Calculated properties

Rb$_2$HgSiTe$_4$ (I-42m) by r2SCAN+rVV10 → energy above hull 0.0 meV/atom, cohesive energy 2.81 eV/atom, density 5.46 g/cm³, formation energy with spin-orbit coupling -0.658 eV/atom